First-principles data

According to HSE06, Ga-site Mg adjacent to Ga-site Fe in β-gallium oxide (space group C2/m, No. 12) (charge 0, spin 2, on the Ga site with 6 O at a mean 2.00 Å and the Ga site with 6 O at a mean 2.00 Å, about C1 symmetry, nucleus: O with 2 Ga at 1.83 to 1.84 Å and 1 Fe at 1.97 Å, 1.97 Å from the atom with the most spin) has a net p-electron spin within the atom's projector augmented-wave sphere of 0.107 electrons.
According to r²SCAN, Ru-site La in ruthenium aluminide (RuAl) (space group Pm-3m, No. 221) (remark: not checked against measurements) has a dissolution energy of La with elemental bulk La and Ru as reference states of 2.95 eV.
At the RPBE//r2SCAN+rVV10 level, a neutral Sb atom on Ge's site in adatom-reconstructed clean Ge(111)-2×2 (1.66 nm² surface cell) (remark: r2SCAN+rVV10 missed its lab check) shows an E_seg (layer 6 → adatom site), negative if favorable of -0.99 eV, an energy of segregation from the sixth to the first (top) atomic layer at a site carrying an adatom, negative when favourable of -0.81 eV, an energy change on moving the atom from the sixth atomic layer to a threefold top-layer site, negative if favourable of -0.97 eV and a subsurface segregation energy from layer 6 to layer 3, negative if favored of -0.29 eV.
According to transition-state theory on HSE06-D3(BJ)//r2SCAN+rVV10 with a CCSD(T) cluster correction, the reaction GeCl3* + H* → GeCl2* + HCl(g) (elimination from an adsorbed fragment; the group's Cl leaves with the other site's H, and its Ge atom bonds to that site) at two bonded surface atoms (Ge-GeCl3 and Ge-H) on silicon (110) passivated with hydrogen except at the sites involved (1.25 nm² supercell) (remark: not checked against measurements; the saddle may be that of another motion) has a log₁₀[k(400 °C)/s⁻¹] for the barrier-crossing step of -1.7, a log₁₀[k(600 °C)/s⁻¹] for the barrier-crossing step of 2.0, a log₁₀[k(800 °C)/s⁻¹] for the barrier-crossing step of 4.4 and a log₁₀[k(1000 °C)/s⁻¹] for the barrier-crossing step of 6.0.